Task: estimate the rev-vdW-DF2//r2SCAN+rVV10 result for the reaction SiCl2(g) → SiCl2* (addition to dangling bonds; the Si atom bridges the two sites) at two bonded surface atoms (bare Ge and bare Ge) on otherwise H-passivated Ge(110) surface (1.36 nm² cell) (remark: not checked against measurements).
Answer: energy change on going from the separated reactants to the product -1.24 eV

Q: What does rev-vdW-DF2 give for the reaction MoHCp2* → MoCp2* + H* on Si-terminated tetragonal MoSi2(112) (remark: this method puts whole depositions too far uphill)?
A: The reaction energy with each species adsorbed separately is -0.37 eV.

Task: estimate the rev-vdW-DF2 result for CHNH* → CH* + NH* on Al-terminated RuAl(100) (remark: not checked against measurements).
Answer: reaction energy with each species adsorbed separately 0.43 eV

Q: What does r2SCAN+rVV10//rev-vdW-DF2 give for the reaction Co(acac)2* + H* → Co(acac)* + Hacac* on Co/Si-terminated CoSi(100) (Hacac: acetylacetone (enol), acac: acetylacetonate) (remark: this method puts whole depositions too far uphill; the energy of spin polarization is rev-vdW-DF2's; the slab's lower magnetic state isn't used)?
A: The reaction energy with each species adsorbed separately is -0.14 eV.